First-principles data

| Formula | Symmetry | Case | Functional | Remark | Result |
|---|---|---|---|---|---|
| γ-lithium aluminate | - | nitrogen replacing oxygen, N doping level: 12.5% | B3LYP | - | calculated gap between filled and empty levels 3.006 eV; net spin moment of the cell 1 μB; largest spin moment on one atom 0.556 μB |
| hexagonal Ge3Si | P63mc, hexagonal | - | LDA | - | lattice constant a 3.931 Å; lattice constant c 12.88 Å; density 4.739 g/cm³; mean distance to the nearest neighbour 2.393 Å; shortest distance between two atoms other than H 2.379 Å |
| orthorhombic Mo2SeTe3 | Pmn21, orthorhombic | - | r2SCAN+rVV10 | doubtful: it includes the strain energy of another functional's geometry | formation energy -0.40 eV/atom |
| trigonal K2NaCl3 | P-3m1, trigonal | (11-20) face, 6.5 Å thick film | PBE | - | calculated band gap 4.09 eV |
| monoclinic AlIn5Ga2Te3Se5 | Pm, monoclinic | - | PBE+D3(BJ) | - | volume 29.6 Å³/atom |
| rhombohedral CdZn4S4Se | R3m, rhombohedral | (11-20) face, 5.9 Å thick film | PET-OMAD-S (machine-learned potential) | - | surface energy 0.41 J/m2 |
| trigonal Al3P2As | P3m1, trigonal | (11-20) face, 7.9 Å thick film | PBE | - | calculated smallest direct gap 1.464 eV |
| monoclinic Cd3InGaSnO8 | Cm, monoclinic | - | PBEsol | doubtful: it includes the strain energy of another functional's geometry | energy of mixing from Cd3Ga2SnO8 and Cd3In2SnO8 in the Cm structure -8.876 meV/atom |
| tetragonal Cs2AgYCl6 | I4/mmm, tetragonal | - | PBE | - | calculated widest gap near the Fermi level 3.869 eV; calculated gap between filled and empty levels 3.869 eV |
| tetragonal NiCuAl2 | P4/mmm, tetragonal | (110) face, 8.3 Å thick film | WC | - | density of states within about 0.2 eV of the Fermi level 0.375 states/eV per atom |
| LaPd2Zn | P63/mmc | - | MACE-MPA-0 (machine-learned potential) | - | volume 20.9 Å³/atom |
| triclinic La3SiI5 | P-1, triclinic | (001) face, 9.1 Å thick film | PET-MAD-S 1.6 (machine-learned potential) | - | surface energy 0.10 J/m2 |